Calculations on Mg substituting for Si at the Σ11 (113)[1-10] symmetric tilt grain boundary in fluorite CoSi2 (1.07 at/nm² of solute) with RPBE (remark: not checked against measurements) yield a segregation energy at the most favorable site relative to the corresponding bulk CoSi2 site, negative if segregating of -1.02 eV.